Calculated properties

19H-CSi | r²SCAN | calculated min. direct gap 3.535 eV; vs experimental value: CSi (cubic, F-43m): smallest direct gap = 6.0 eV (300 K)
ordered LuSc0.5In0.5N2 (space group I-4m2, no. 119) | RPBE | calculated min. direct gap 0.768 eV
brookite O2Ti, +1.2% biaxial strain in the (001) plane | HSE | calculated min. direct gap 3.766 eV; vs experimental value: unstrained O2Ti (brookite, Pbca): band gap = 3.2 eV (direct)
ordered ZrS0.5Se1.5, ultrathin sheet | HSE06@PBE | calculated min. direct gap 1.724 eV
NaBiO2 (space group P4mm) | HSE06@PBE | calculated min. direct gap 2.571 eV
GaN3ScY (space group P3m1, no. 156), -2.4% biaxial strain in the (0001) plane | HSE | calculated min. direct gap 2.751 eV
ordered PbS0.25Se0.5Te0.25 (space group Pmm2, no. 25) | TPSS (remark: doubtful: the gap is so narrow that the bands may be crossed or inverted) | calculated min. direct gap 0.074 eV
F6Rb2Sn (space group Fm-3m, no. 225) | r²SCAN | calculated min. direct gap 6.546 eV
In4GaAl2P7 (space group R3m), -3% uniaxial strain along [11-20] | LDA | calculated min. direct gap 0.413 eV
GaO3Sc (space group Cm, no. 8), -2.4% biaxial strain in the (010) plane | HSE | calculated min. direct gap 4.856 eV
Al3O6Sc (space group R-3, no. 148), on the lattice of GaAl3O6 | HSE03 | calculated min. direct gap 7.442 eV
PbCd2SeTe2 (space group Imm2) | HSE06@PBE | calculated min. direct gap 1.613 eV
LaOS (space group Cmce, no. 64), -1.5% uniaxial strain along [100] | r²SCAN0 | calculated min. direct gap 4.146 eV
ordered Hf0.5Ti0.5O2 (space group Pc, no. 7), -2.4% biaxial strain in the (001) plane | GGA-PBEsol | calculated min. direct gap 3.083 eV
O8Si2SnZr (space group I-4m2, no. 119) | HSE | calculated min. direct gap 4.670 eV
Al2In4P5Sb (space group Cm, no. 8) | r²SCAN | calculated min. direct gap 0.519 eV